* [Ti(C7H5O3)(OH)(H2O)3]²⁺(aq), distorted octahedral, singlet, ligand bound by 1 carboxyl O and 1 phenolic O, protonated at carboxyl O; ligand, in any protonation state: salicylate: B3LYP-D4/C-PCM with no outer waters bond length from Ti to the phenolic O of the ligand 1.812 Å, Ti-O(carboxy) bond length 2.083 Å, Ti–OH bond length 1.763 Å, shortest Ti–O(aqua) bond length 2.067 Å, maximum Ti–O distance to coordinated water 2.092 Å